Relaxed structures from a DFT study of a regular As-As bond near the interface of Al2O3 on As-terminated GaAs(001)

They can include metastable forms and reference structures, such as a clean host or a free molecule. Learned potentials proposed many of the starting structures, and made any amorphous part.

A reaction's end (Al56As56FGa48H5O78), relaxed in r2SCAN:
244
Lattice="11.3358 0 0 0 11.3358 0 -0.0883 -0.3394 31.3893" pbc="T T T"
As 9.63 3.478 0.052
As 3.634 3.53 0.279
As 1.123 6.539 0.27
As 7.55 7.331 0.305
As 0.877 0.419 0.378
H 0.06 5.485 0.53
As 10.335 10.037 0.56
As 4.863 10.171 0.738
As 6.576 0.605 0.914
Ga 8.594 5.306 1.397
Ga 11.176 2.543 1.624
Ga 2.717 5.293 1.691
Ga 5.394 2.696 1.751
Ga 0.051 8.092 1.81
Ga 5.91 8.205 1.877
Ga 2.767 11.045 1.882
Ga 8.589 10.964 2.079
As 7.085 4.001 2.993
As 4.25 6.766 3.039
As 9.854 6.706 3.117
As 1.328 3.878 3.151
As 1.456 9.51 3.244
As 4.137 1.191 3.279
As 9.951 1.188 3.289
As 7.157 9.565 3.449
Ga 5.666 5.36 4.486
Ga 8.429 2.607 4.565
Ga 11.287 5.327 4.554
Ga 2.888 8.104 4.607
Ga 0.02 11.002 4.625
Ga 2.729 2.576 4.675
Ga 8.566 8.074 4.71
Ga 5.621 11.07 4.655
As 7.068 1.157 6.01
As 4.242 3.988 5.983
As 9.869 3.961 6.018
As 1.412 6.719 5.986
As 7.042 6.716 6.033
As 4.23 9.595 6.024
As 9.954 9.582 6.043
As 1.389 1.091 6.066
Ga 11.286 2.521 7.432
Ga 5.642 2.567 7.411
Ga 2.829 5.361 7.44
Ga 0.039 8.164 7.424
Ga 5.662 8.194 7.43
Ga 8.498 11.033 7.407
Ga 8.47 5.343 7.463
Ga 2.825 11.016 7.461
As 4.258 1.129 8.83
As 1.395 3.933 8.835
As 9.917 6.78 8.827
As 7.084 9.619 8.831
As 9.891 1.105 8.854
As 7.051 3.939 8.866
As 4.234 6.799 8.851
As 1.413 9.585 8.856
Ga -0.025 5.354 10.249
Ga 8.507 8.197 10.244
Ga -0.024 10.994 10.248
Ga 5.687 11.065 10.249
Ga 2.834 2.535 10.25
Ga 8.472 2.524 10.27
Ga 5.661 5.398 10.261
Ga 2.829 8.203 10.29
As 1.416 1.079 11.616
As 7.104 1.107 11.713
As 4.249 3.987 11.657
As 9.847 3.988 11.666
As 1.396 6.758 11.671
As 7.099 6.795 11.679
As 9.885 9.602 11.689
As 4.261 9.658 11.651
Ga 11.277 2.491 12.938
Ga 5.714 8.279 13.041
Ga 5.717 2.621 13.058
Ga 2.829 5.375 13.106
Ga 11.275 8.135 13.073
Ga 2.856 11.068 13.087
Ga 8.452 5.385 13.187
Ga 8.503 11.009 13.171
As 1.341 3.857 14.348
As 4.285 1.245 14.427
As 4.324 6.867 14.445
As 1.415 9.546 14.404
As 9.986 1.129 14.464
As 7.064 3.944 14.634
As 9.896 6.79 14.615
As 7.048 9.601 14.6
Ga 2.795 2.593 15.847
Ga 11.225 5.116 15.848
Ga 0.079 10.981 15.827
Ga 5.711 -0.091 15.888
Ga 2.876 8.248 15.857
Ga 8.601 2.479 15.996
Ga 5.505 5.359 15.983
Ga 8.539 8.264 16.107
As 1.904 6.179 16.915
As 3.76 10.232 17.121
As 9.604 10.166 17.154
As 1.88 0.634 17.284
As 10.181 3.632 17.436
As 3.646 4.451 17.355
As 7.139 1.141 17.468
H 6.193 2.353 17.532
As 7.073 6.69 17.5
H 3.298 1.599 18.204
H 1.443 6.431 18.332
F 4.251 1.786 18.563
Al 8.719 5.182 18.577
Al 10.018 9.832 19.434
Al 4.251 10.225 19.511
O 9.731 6.082 19.707
Al 6.385 7.356 19.728
O 10.88 8.314 19.964
O 5.041 8.678 20.008
O 8.204 4.275 20.128
O 8.386 10.107 20.14
O 5.368 0.183 20.174
O 2.214 7.457 20.242
O 2.561 10.307 20.172
Al 7.237 0.07 20.42
O 2.641 1.948 20.396
O 5.472 3.237 20.436
Al 1.177 9.049 20.402
O 0.046 10.628 20.448
Al 1.438 0.542 20.541
Al 4.421 1.762 20.457
O 5.12 6.215 20.46
O 8.217 1.554 20.617
O 0.206 1.926 20.668
O 0.331 4.602 20.651
Al 3.926 7.502 20.712
Al 7.225 3.043 20.823
O 2.821 4.654 20.823
Al 1.528 5.879 20.81
O 7.733 7.708 20.805
Al 9.864 4.724 20.943
Al 9.585 7.39 20.925
Al 1.49 3.237 20.997
Al 4.574 4.659 21.145
Al 9.939 1.625 21.341
Al 7.863 9.173 21.908
O 9.665 3.245 22.102
O 9.716 6.027 22.187
O 9.599 8.858 22.171
O 1.056 9.023 22.18
O 7.216 10.853 22.195
O 4.408 1.662 22.293
O 1.74 0.551 22.371
O 3.753 7.683 22.448
Al 10.92 10.084 22.419
O 10.115 0.358 22.54
O 1.31 6.342 22.528
O 6.991 2.902 22.608
O 1.461 3.417 22.929
O 4.82 4.503 22.865
Al 3.426 0.38 23.028
Al 2.063 7.886 23.036
O 4.122 10.207 22.988
O 6.665 8.464 23.181
Al 4.926 8.771 23.282
Al 5.411 2.596 23.422
Al 8.538 3.041 23.449
Al 1.354 1.773 23.627
Al 1.298 5.039 23.728
Al 7.503 0.195 23.81
Al 9.524 5.912 23.914
O 11.183 10.282 24.221
O 8.624 1.527 24.266
O 5.988 0.908 24.378
O 8.482 4.492 24.393
O 2.785 1.138 24.518
O 8.744 7.37 24.477
Al 10.039 0.379 24.566
O -0.036 1.76 24.648
Al 4.591 5.033 24.6
O 2.752 5.589 24.603
O 8.647 10.387 24.609
O 11.088 5.353 24.667
O 2.052 8.452 24.694
Al 6.728 7.637 24.842
O 4.946 3.296 24.952
O 6.274 5.907 25.038
O 4.916 8.212 24.957
Al 9.114 8.858 25.37
Al 0.772 9.485 25.427
Al 3.482 8.983 25.822
Al 7.491 4.874 25.858
Al 5.604 0.349 26.017
O 4.248 10.571 25.988
Al 2.858 0.53 26.202
O 7.558 8.493 26.284
O 10.723 8.713 26.323
Al -0.03 1.958 26.431
Al 2.729 6.015 26.394
O 1.902 10.337 26.404
O 10.29 0.486 26.532
O 4.143 5.016 26.497
Al 10.814 5.108 26.5
O 8.983 5.609 26.626
Al 4.726 3.363 26.729
O 1.707 1.858 26.831
O 6.99 0.051 26.941
O 4.458 1.501 26.855
O 10.607 3.453 26.981
O 6.547 3.811 26.975
O 1.132 5.597 26.976
O 3.163 7.665 26.984
Al 7.697 8.382 28.008
Al 11.105 8.661 28.138
Al 10.321 0.289 28.301
O 3.747 3.137 28.435
Al 8.829 5.644 28.404
O 7.409 6.715 28.501
Al 1.738 2.353 28.575
O 9.391 8.581 28.643
Al 6.94 0.124 28.659
O 11.2 1.753 28.725
Al 6.809 3.557 28.747
O 10.547 5.504 28.677
O 1.04 7.605 28.701
O 0.191 10.319 28.683
Al 4.443 1.384 28.761
Al 2.959 7.694 28.777
O 8.479 4.008 28.888
Al 1.044 5.725 28.915
O 5.139 -0.251 29
O 6.233 1.918 29.006
O 8.792 -0.013 29.139
O 2.662 0.875 29.078
Al 10.541 3.521 29.072
O 2.909 5.882 29.081
O 1.061 3.881 29.155
O 7.086 9.515 29.238
O 4.837 7.772 29.306
O 5.661 4.844 29.411
O 2.947 9.417 29.386
Al 3.902 4.477 29.64
Al 1.752 10.73 29.564
Al 4.769 9.533 29.742
Al 6.101 6.554 29.756
Al 8.777 9.697 29.989
H 6.862 0.431 30.847

A reaction's end (Al56As56FGa48H5O78), relaxed in r2SCAN:
244
Lattice="11.3358 0 0 0 11.3358 0 -0.0883 -0.3394 31.3893" pbc="T T T"
As 9.623 3.466 0.057
As 3.636 3.532 0.271
As 1.121 6.533 0.278
As 7.537 7.301 0.322
As 0.87 0.402 0.387
H 0.053 5.476 0.504
As 10.322 10.022 0.556
As 4.85 10.15 0.743
As 6.558 0.586 0.929
Ga 8.566 5.272 1.409
Ga 11.153 2.513 1.635
Ga 2.696 5.267 1.702
Ga 5.369 2.673 1.767
Ga 0.027 8.063 1.821
Ga 5.888 8.169 1.88
Ga 2.747 11.013 1.896
Ga 8.569 10.932 2.083
As 7.062 3.964 3.017
As 4.227 6.734 3.057
As 9.829 6.67 3.13
As 1.306 3.843 3.16
As 4.112 1.157 3.295
As 9.924 1.154 3.303
As 1.427 9.48 3.26
As 7.136 9.528 3.453
Ga 5.634 5.318 4.508
Ga 8.395 2.558 4.589
Ga 11.257 5.282 4.567
Ga 2.854 8.064 4.625
Ga 11.321 10.965 4.645
Ga 2.694 2.534 4.692
Ga 8.533 8.031 4.725
Ga 5.595 11.021 4.666
As 7.033 1.102 6.034
As 4.207 3.94 6.006
As 9.838 3.913 6.038
As 1.383 6.667 6.003
As 4.202 9.55 6.043
As 1.351 1.051 6.091
As 7.011 6.671 6.055
As 9.92 9.535 6.064
Ga 5.597 2.503 7.435
Ga 0.008 8.11 7.438
Ga 8.454 10.971 7.436
Ga 11.24 2.47 7.469
Ga 2.787 5.302 7.469
Ga 8.433 5.287 7.484
Ga 5.615 8.129 7.458
Ga 2.797 10.975 7.476
As 9.888 6.721 8.843
As 9.844 1.043 8.887
As 4.201 1.091 8.876
As 1.354 3.88 8.879
As 7.01 3.871 8.882
As 4.198 6.718 8.895
As 1.405 9.519 8.859
As 7.023 9.558 8.857
Ga 8.452 8.119 10.245
Ga 11.305 10.927 10.237
Ga 2.773 2.488 10.327
Ga 8.406 2.455 10.306
Ga 5.61 5.285 10.305
Ga 11.265 5.299 10.291
Ga 2.799 8.139 10.322
Ga 5.617 10.999 10.282
As 9.863 9.531 11.633
As 1.366 0.995 11.669
As 7.005 1.053 11.744
As 9.807 3.909 11.689
As 1.353 6.721 11.725
As 7.076 6.669 11.682
As 4.211 9.582 11.709
As 4.205 3.915 11.785
Ga 11.23 2.427 12.983
Ga 5.747 8.199 13.012
Ga 11.173 8.074 13.093
Ga 8.522 10.977 13.07
Ga 5.582 2.441 13.222
Ga 8.394 5.25 13.231
Ga 2.73 5.324 13.193
Ga 2.786 10.97 13.167
As 1.33 3.731 14.43
As 7.205 9.485 14.44
As 1.173 9.591 14.444
As 9.829 1.125 14.468
As 9.876 6.631 14.634
As 4.42 6.887 14.594
As 4.17 1.025 14.652
As 6.976 3.819 14.701
Ga 5.651 10.759 15.825
Ga 11.114 4.896 15.9
Ga 2.389 8.145 15.899
Ga 11.219 11.086 15.909
Ga 8.399 2.326 16.109
Ga 2.692 2.47 16.067
Ga 5.506 5.262 16.081
Ga 8.532 8.123 16.066
As 4.555 8.588 16.579
As 1.766 5.967 16.953
As 9.499 10.03 17.152
H 2.377 11.11 17.213
As 3.636 4.352 17.438
As 6.955 0.802 17.502
As 1.379 0.878 17.483
As 10.049 3.458 17.509
As 7.117 6.603 17.524
H 5.798 1.834 17.639
F 4.302 10.724 18.068
H 1.39 6.39 18.358
Al 8.754 5.172 18.603
Al 10.049 9.859 19.416
O 9.791 6.109 19.687
Al 6.433 7.43 19.7
Al 4.318 10.376 19.692
O 10.926 8.351 19.956
O 5.101 8.795 20.034
O 2.584 10.347 20.118
O 8.223 4.364 20.192
O 2.256 7.518 20.213
O 8.445 10.17 20.158
Al 7.297 0.159 20.327
O 5.38 0.382 20.267
O 2.753 2.023 20.255
Al 1.467 0.621 20.354
O 5.507 3.317 20.445
O 5.155 6.31 20.438
Al 1.214 9.107 20.381
O 0.068 10.68 20.413
O 8.276 1.64 20.57
Al 4.463 1.88 20.621
O 0.272 2.011 20.64
O 0.393 4.657 20.634
Al 3.965 7.598 20.68
Al 7.266 3.103 20.842
O 2.881 4.72 20.83
Al 1.58 5.941 20.791
O 7.785 7.773 20.778
Al 9.924 4.775 20.945
Al 9.627 7.433 20.906
Al 1.568 3.297 20.956
Al 4.631 4.767 21.162
Al 10 1.692 21.303
Al 7.918 9.259 21.868
O 9.721 3.296 22.1
O 9.766 6.082 22.177
O 9.649 8.914 22.16
O 1.105 9.091 22.158
O 7.257 10.938 22.154
O 1.795 0.643 22.258
O 4.372 1.792 22.39
O 3.785 7.761 22.421
Al 10.966 10.153 22.382
O 10.163 0.43 22.51
O 1.352 6.399 22.511
O 7.03 2.929 22.618
O 1.512 3.468 22.897
O 4.894 4.615 22.874
O 4.214 10.298 22.854
Al 3.42 0.419 23.01
Al 2.098 7.943 23.013
O 6.71 8.538 23.16
Al 4.969 8.848 23.244
Al 8.592 3.087 23.445
Al 5.476 2.626 23.479
Al 1.358 1.812 23.555
Al 1.336 5.085 23.702
Al 7.542 0.245 23.778
Al 9.556 5.962 23.899
O 11.247 10.365 24.189
O 8.66 1.572 24.259
O 6.033 0.967 24.376
O 8.512 4.541 24.387
Al 10.077 0.431 24.537
O 2.739 1.122 24.497
O 8.77 7.412 24.466
O -0.015 1.832 24.607
Al 4.625 5.099 24.605
O 11.121 5.392 24.646
O 2.776 5.636 24.601
O 8.69 10.435 24.581
O 2.09 8.522 24.667
Al 6.758 7.692 24.816
O 4.942 8.274 24.917
O 4.953 3.354 24.961
O 6.306 5.967 25.052
Al 9.137 8.905 25.352
Al 0.805 9.548 25.405
Al 3.508 9.017 25.809
Al 7.523 4.926 25.859
O 4.265 10.615 25.93
Al 5.624 0.387 26.005
Al 2.866 0.563 26.189
O 7.583 8.541 26.268
O 10.753 8.769 26.291
Al 0.003 2.015 26.384
Al 2.742 6.049 26.39
O 1.93 10.363 26.422
O 10.333 0.54 26.506
O 4.165 5.068 26.505
Al 10.84 5.137 26.472
O 9.022 5.651 26.629
Al 4.742 3.411 26.737
O 4.471 1.533 26.842
O 1.724 1.893 26.825
O 7.002 0.074 26.933
O 10.635 3.49 26.965
O 6.573 3.852 26.967
O 1.143 5.636 26.975
O 3.184 7.701 26.969
Al 7.721 8.414 27.994
Al 11.133 8.703 28.109
Al 10.348 0.342 28.276
O 3.774 3.17 28.428
Al 8.857 5.676 28.41
O 7.434 6.749 28.498
Al 6.956 0.152 28.65
Al 1.736 2.377 28.574
O 9.42 8.616 28.615
O 11.219 1.795 28.742
Al 6.83 3.586 28.741
O 10.565 5.525 28.719
O 1.056 7.64 28.69
O 0.204 10.36 28.67
Al 4.456 1.413 28.752
Al 2.975 7.726 28.765
O 8.499 4.037 28.884
Al 1.058 5.758 28.92
O 5.153 -0.226 28.995
O 6.251 1.944 28.994
O 8.819 0.034 29.111
O 2.673 0.905 29.074
Al 10.559 3.558 29.095
O 2.924 5.917 29.083
O 1.085 3.914 29.158
O 7.125 9.551 29.229
O 4.858 7.807 29.289
O 5.674 4.871 29.399
O 2.955 9.446 29.379
Al 3.916 4.504 29.64
Al 1.761 10.76 29.56
Al 6.116 6.581 29.744
Al 4.769 9.562 29.743
Al 8.819 9.749 29.951
H 6.847 0.416 30.862

A reaction's end (Al56As56FGa48H5O78), relaxed in r2SCAN:
244
Lattice="11.3358 0 0 0 11.3358 0 -0.0883 -0.3394 31.3893" pbc="T T T"
As 9.63 3.473 0.058
As 3.635 3.532 0.279
As 1.121 6.534 0.274
As 7.54 7.312 0.316
As 0.873 0.409 0.385
H 0.056 5.479 0.524
As 10.329 10.03 0.564
As 4.858 10.159 0.742
As 6.568 0.596 0.922
Ga 8.578 5.288 1.401
Ga 11.166 2.528 1.633
Ga 2.707 5.282 1.697
Ga 5.383 2.685 1.758
Ga 0.04 8.077 1.814
Ga 5.9 8.187 1.881
Ga 2.759 11.028 1.888
Ga 8.578 10.95 2.084
As 7.074 3.983 3.005
As 9.841 6.689 3.121
As 4.238 6.752 3.051
As 1.318 3.863 3.159
As 4.125 1.177 3.285
As 9.939 1.172 3.3
As 1.444 9.495 3.252
As 7.145 9.549 3.454
Ga 5.652 5.341 4.495
Ga 8.413 2.587 4.576
Ga 11.272 5.309 4.559
Ga 2.872 8.085 4.618
Ga 0.007 10.982 4.633
Ga 2.715 2.557 4.682
Ga 8.551 8.054 4.715
Ga 5.607 11.052 4.66
As 7.051 1.135 6.022
As 9.854 3.943 6.028
As 4.227 3.967 5.994
As 1.395 6.699 5.998
As 7.029 6.697 6.043
As 4.215 9.579 6.034
As 1.375 1.071 6.077
As 9.941 9.557 6.05
Ga 5.623 2.543 7.425
Ga 11.269 2.5 7.44
Ga 2.81 5.336 7.449
Ga 0.021 8.139 7.439
Ga 5.645 8.173 7.437
Ga 8.483 11.007 7.41
Ga 8.454 5.322 7.473
Ga 2.809 10.994 7.473
As 4.236 1.108 8.85
As 1.377 3.908 8.847
As 9.9 6.752 8.847
As 7.071 9.594 8.838
As 9.874 1.078 8.859
As 7.035 3.916 8.878
As 4.214 6.777 8.857
As 1.395 9.562 8.87
Ga 2.805 2.51 10.273
Ga 8.455 2.491 10.274
Ga 11.293 5.321 10.27
Ga 5.636 5.373 10.265
Ga 2.806 8.172 10.301
Ga 8.486 8.172 10.257
Ga 5.673 11.038 10.254
Ga 11.295 10.976 10.26
As 1.389 1.052 11.648
As 7.082 1.085 11.723
As 9.839 3.93 11.684
As 4.222 3.971 11.668
As 1.376 6.727 11.692
As 7.081 6.76 11.688
As 4.248 9.627 11.651
As 9.869 9.579 11.701
Ga 11.26 2.455 13.005
Ga 5.673 8.226 13.042
Ga 5.682 2.594 13.06
Ga 2.801 5.342 13.138
Ga 11.261 8.117 13.088
Ga 2.852 11.033 13.091
Ga 8.436 5.327 13.172
Ga 8.491 10.99 13.17
As 4.24 1.244 14.432
As 1.339 3.815 14.407
As 1.411 9.527 14.41
As 9.922 1.102 14.534
As 4.279 6.852 14.476
As 7.019 3.927 14.638
As 9.867 6.732 14.591
As 6.985 9.609 14.574
Ga 0.187 11.078 15.816
Ga 5.624 -0.121 15.879
Ga 11.221 5.094 15.887
Ga 2.85 8.247 15.931
Ga 2.772 2.536 15.953
Ga 8.529 2.502 16.034
Ga 5.457 5.332 15.995
Ga 8.367 8.151 15.978
As 1.914 6.137 16.98
As 10.05 9.549 17.069
H 11.028 8.409 17.157
As 3.742 10.264 17.15
As 1.873 0.667 17.37
As 3.663 4.388 17.404
As 7.105 1.034 17.465
As 10.132 3.623 17.466
As 7.027 6.672 17.508
H 6.089 2.144 17.735
H 1.469 6.397 18.395
F 1.38 9.127 18.487
Al 8.703 5.208 18.599
Al 10.051 9.844 19.455
Al 4.267 10.3 19.525
O 9.718 6.111 19.711
Al 6.393 7.419 19.733
O 10.811 8.341 20.047
O 5.072 8.743 20.018
O 8.421 10.178 20.031
O 5.387 0.318 20.09
O 8.189 4.321 20.146
Al 1.226 9.076 20.191
O 2.741 2.009 20.286
O 2.274 7.441 20.282
O 2.688 10.457 20.299
Al 7.284 0.116 20.354
O 5.482 3.25 20.433
O 0.057 10.701 20.384
Al 1.509 0.577 20.47
O 5.154 6.26 20.468
O 8.256 1.599 20.571
Al 4.453 1.791 20.595
O 0.276 1.979 20.625
O 0.362 4.644 20.643
Al 3.961 7.552 20.724
Al 7.247 3.064 20.828
O 2.855 4.678 20.842
Al 1.564 5.912 20.837
O 7.731 7.775 20.816
Al 9.892 4.759 20.939
Al 1.545 3.278 20.961
Al 9.574 7.423 20.952
Al 4.605 4.702 21.154
Al 10.003 1.655 21.291
Al 7.857 9.196 21.96
O 9.695 3.264 22.073
O 1.096 9.084 22.056
O 7.229 10.889 22.142
O 9.718 6.048 22.194
O 9.585 8.912 22.207
O 1.759 0.646 22.328
Al 10.963 10.11 22.34
O 4.413 1.673 22.361
O 10.148 0.392 22.498
O 1.319 6.386 22.546
O 3.784 7.719 22.459
O 7.013 2.891 22.605
O 1.488 3.462 22.915
O 4.865 4.524 22.87
Al 3.393 0.375 23.031
Al 2.065 7.963 22.961
O 4.16 10.24 23.051
O 6.676 8.503 23.219
Al 4.933 8.787 23.318
Al 8.576 3.05 23.427
Al 5.452 2.591 23.464
Al 1.368 1.826 23.608
Al 1.317 5.076 23.73
Al 7.526 0.217 23.78
Al 9.535 5.923 23.92
O 8.654 1.537 24.241
O 11.225 10.315 24.165
O 6.027 0.932 24.387
O 8.497 4.492 24.385
Al 10.071 0.392 24.509
O 2.765 1.138 24.52
O 8.746 7.374 24.483
O -0.028 1.799 24.622
Al 4.607 5.048 24.605
O 2.774 5.582 24.615
O 2.064 8.485 24.643
O 8.665 10.404 24.576
O 11.099 5.364 24.671
Al 6.736 7.645 24.867
O 4.95 3.31 24.964
O 6.292 5.912 25.047
O 4.926 8.21 24.984
Al 9.122 8.877 25.349
Al 0.784 9.507 25.386
Al 3.475 8.997 25.815
Al 7.507 4.869 25.855
Al 5.618 0.353 26.018
O 4.258 10.58 25.992
Al 2.863 0.533 26.2
O 7.576 8.516 26.285
O 10.736 8.739 26.291
Al -0.017 1.972 26.401
Al 2.741 6.017 26.395
O 1.914 10.331 26.393
O 10.318 0.496 26.509
O 4.164 5.032 26.516
Al 10.827 5.109 26.498
O 8.994 5.607 26.625
Al 4.735 3.374 26.74
O 1.71 1.858 26.834
O 7 0.052 26.946
O 4.469 1.508 26.855
O 10.619 3.454 26.981
O 6.563 3.81 26.976
O 1.143 5.596 26.978
O 3.149 7.675 26.974
Al 7.717 8.394 28.009
Al 11.124 8.677 28.108
Al 10.336 0.304 28.279
O 3.759 3.142 28.438
Al 8.838 5.647 28.403
O 7.425 6.728 28.504
Al 1.732 2.352 28.578
O 9.415 8.595 28.628
Al 6.95 0.127 28.662
O 11.208 1.76 28.743
Al 6.819 3.559 28.75
O 10.554 5.504 28.68
O 1.041 7.611 28.694
O 0.201 10.331 28.672
Al 4.45 1.387 28.759
Al 2.959 7.702 28.768
O 8.488 4.012 28.893
Al 1.05 5.73 28.912
O 5.147 -0.249 29.005
O 6.241 1.92 29.012
O 8.812 0.007 29.126
O 2.667 0.88 29.081
Al 10.548 3.525 29.076
O 2.914 5.892 29.086
O 1.07 3.887 29.16
O 7.116 9.527 29.243
O 4.845 7.783 29.295
O 5.668 4.85 29.406
O 2.944 9.421 29.387
Al 3.909 4.484 29.639
Al 1.753 10.737 29.565
Al 6.107 6.561 29.749
Al 4.76 9.538 29.744
Al 8.811 9.722 29.968
H 6.861 0.421 30.857

A reaction's end (Al56As56FGa48H5O78), relaxed in r2SCAN:
244
Lattice="11.3358 0 0 0 11.3358 0 -0.0883 -0.3394 31.3893" pbc="T T T"
As 9.625 3.463 0.06
As 3.636 3.519 0.278
As 1.123 6.523 0.273
As 7.546 7.311 0.307
As 0.872 0.399 0.384
H 0.059 5.469 0.529
As 10.329 10.018 0.561
As 4.859 10.15 0.739
As 6.57 0.585 0.919
Ga 8.586 5.287 1.399
Ga 11.17 2.522 1.628
Ga 2.712 5.273 1.693
Ga 5.39 2.678 1.752
Ga 0.046 8.071 1.811
Ga 5.906 8.183 1.876
Ga 2.763 11.022 1.885
Ga 8.583 10.942 2.079
As 7.081 3.978 2.999
As 4.247 6.744 3.043
As 9.85 6.684 3.12
As 1.325 3.855 3.154
As 1.451 9.487 3.248
As 4.134 1.169 3.28
As 9.945 1.164 3.293
As 7.153 9.542 3.45
Ga 5.661 5.335 4.489
Ga 8.423 2.582 4.569
Ga 11.282 5.302 4.554
Ga 2.882 8.078 4.61
Ga 0.013 10.976 4.625
Ga 2.725 2.552 4.676
Ga 8.56 8.05 4.711
Ga 5.616 11.046 4.655
As 7.063 1.13 6.016
As 9.866 3.935 6.021
As 4.239 3.961 5.988
As 1.408 6.692 5.991
As 7.038 6.691 6.034
As 4.227 9.57 6.026
As 9.948 9.556 6.047
As 1.385 1.064 6.064
Ga 5.638 2.539 7.418
Ga 11.282 2.49 7.429
Ga 2.825 5.331 7.444
Ga 0.032 8.135 7.426
Ga 5.659 8.168 7.429
Ga 8.491 11.005 7.412
Ga 8.467 5.317 7.462
Ga 2.819 10.989 7.459
As 4.247 1.1 8.834
As 1.391 3.897 8.835
As 9.911 6.751 8.831
As 7.078 9.589 8.836
As 9.891 1.076 8.857
As 7.053 3.912 8.869
As 4.234 6.77 8.852
As 1.409 9.556 8.856
Ga -0.03 5.317 10.245
Ga 8.502 8.167 10.25
Ga 5.674 11.033 10.25
Ga 2.824 2.501 10.259
Ga 8.479 2.499 10.271
Ga 5.663 5.37 10.261
Ga 2.822 8.171 10.285
Ga -0.029 10.96 10.251
As 1.401 1.045 11.631
As 7.104 1.077 11.697
As 4.242 3.963 11.653
As 9.853 3.959 11.68
As 1.394 6.718 11.662
As 7.101 6.76 11.689
As 4.248 9.622 11.655
As 9.884 9.567 11.696
Ga 11.268 2.453 12.966
Ga 5.727 2.599 13.029
Ga 5.699 8.236 13.039
Ga 2.826 5.35 13.109
Ga 11.268 8.075 13.065
Ga 2.831 11.016 13.093
Ga 8.466 5.36 13.204
Ga 8.496 10.986 13.161
As 4.309 1.202 14.39
As 1.357 3.822 14.365
As 1.391 9.471 14.418
As 9.946 1.109 14.486
As 4.307 6.841 14.46
As 7.052 3.921 14.629
As 9.917 6.751 14.65
As 7.05 9.557 14.575
Ga 2.938 2.657 15.819
Ga -0.03 10.853 15.813
Ga 5.716 -0.149 15.858
Ga 11.248 5.064 15.892
Ga 2.847 8.188 15.912
Ga 8.536 2.463 16.032
Ga 5.525 5.353 15.982
Ga 8.535 8.247 16.111
As 1.975 0.58 16.909
As 1.947 6.093 16.978
As 3.81 10.194 17.116
As 9.45 10.229 17.152
As 3.734 4.378 17.401
As 7.025 1.117 17.497
As 10.142 3.595 17.459
As 7.07 6.687 17.499
H 5.915 2.206 17.6
H 1.613 0.8 18.364
H 1.513 6.358 18.393
F 1.269 9.147 18.435
Al 8.707 5.18 18.595
Al 9.995 9.836 19.413
Al 4.231 10.285 19.529
O 9.725 6.069 19.715
Al 6.372 7.383 19.718
O 10.745 8.332 20.008
O 5.034 8.721 19.989
O 5.342 0.291 20.11
O 8.182 4.286 20.138
Al 1.155 9.044 20.145
O 8.357 10.113 20.136
O 2.232 7.414 20.249
O 2.703 1.946 20.298
O 2.631 10.437 20.259
Al 7.243 0.1 20.384
O 5.459 3.227 20.442
O 5.115 6.237 20.446
O 0.019 10.679 20.404
Al 1.475 0.517 20.615
O 8.24 1.567 20.589
Al 4.426 1.772 20.607
O 0.266 1.933 20.679
O 0.35 4.601 20.652
Al 3.922 7.532 20.695
Al 7.231 3.039 20.824
O 2.838 4.64 20.837
Al 1.545 5.878 20.832
O 7.702 7.716 20.81
Al 9.878 4.725 20.945
Al 9.542 7.391 20.942
Al 1.528 3.243 20.98
Al 4.588 4.684 21.158
Al 9.977 1.618 21.316
Al 7.842 9.198 21.899
O 1.059 9.047 22.029
O 9.68 3.236 22.083
O 9.704 6.017 22.193
O 9.555 8.861 22.215
O 7.18 10.887 22.171
Al 10.916 10.056 22.343
O 1.769 0.605 22.406
O 4.394 1.677 22.375
O 3.759 7.713 22.429
O 10.122 0.352 22.516
O 1.315 6.361 22.539
O 6.999 2.885 22.606
O 1.486 3.44 22.933
O 4.851 4.519 22.875
Al 2.044 7.952 22.946
O 4.148 10.222 23.04
Al 3.422 0.374 23.094
O 6.664 8.483 23.19
Al 4.925 8.765 23.293
Al 8.559 3.033 23.435
Al 5.442 2.597 23.469
Al 1.375 1.816 23.656
Al 1.31 5.062 23.735
Al 7.502 0.2 23.799
Al 9.523 5.905 23.918
O 8.637 1.52 24.248
O 11.193 10.268 24.168
O 6.001 0.924 24.4
O 8.486 4.476 24.392
Al 10.053 0.365 24.513
O 8.732 7.354 24.485
O 2.783 1.152 24.563
O -0.038 1.766 24.638
Al 4.6 5.045 24.614
O 2.764 5.572 24.62
O 2.055 8.474 24.63
O 8.646 10.39 24.591
O 11.09 5.35 24.67
Al 6.734 7.634 24.843
O 4.945 3.307 24.972
O 6.283 5.903 25.046
O 4.914 8.194 24.961
Al 9.115 8.859 25.345
Al 0.771 9.482 25.387
Al 3.47 8.978 25.801
Al 7.497 4.863 25.86
Al 5.604 0.342 26.032
O 4.247 10.564 26.003
Al 2.853 0.518 26.232
O 7.562 8.503 26.276
O 10.726 8.714 26.297
Al -0.039 1.95 26.419
Al 2.729 6.004 26.401
O 1.897 10.319 26.388
O 10.297 0.473 26.523
O 4.155 5.025 26.523
Al 10.815 5.094 26.497
O 8.988 5.596 26.628
Al 4.726 3.366 26.747
O 1.691 1.844 26.847
O 4.459 1.497 26.869
O 6.99 0.044 26.954
O 10.605 3.441 26.985
O 6.554 3.804 26.983
O 1.131 5.582 26.981
O 3.138 7.666 26.969
Al 7.703 8.383 27.999
Al 11.111 8.661 28.113
Al 10.32 0.284 28.293
O 3.752 3.135 28.443
Al 8.83 5.641 28.405
O 7.413 6.716 28.497
Al 1.714 2.339 28.587
O 9.399 8.581 28.629
Al 6.94 0.118 28.669
O 11.189 1.747 28.747
O 10.545 5.495 28.688
O 1.033 7.6 28.696
O 0.192 10.315 28.678
Al 4.442 1.383 28.772
Al 6.812 3.552 28.755
Al 2.95 7.692 28.765
O 8.48 4.005 28.898
Al 1.04 5.718 28.916
O 5.138 -0.254 29.013
O 6.235 1.914 29.02
O 8.796 -0.015 29.14
O 2.657 0.867 29.081
Al 10.533 3.516 29.08
O 2.905 5.881 29.081
O 1.056 3.874 29.165
O 7.094 9.508 29.239
O 4.835 7.769 29.294
O 5.661 4.843 29.413
O 2.941 9.41 29.384
Al 3.901 4.477 29.64
Al 1.746 10.722 29.567
Al 6.101 6.554 29.746
Al 4.76 9.526 29.74
Al 8.788 9.693 29.977
H 6.863 0.411 30.854
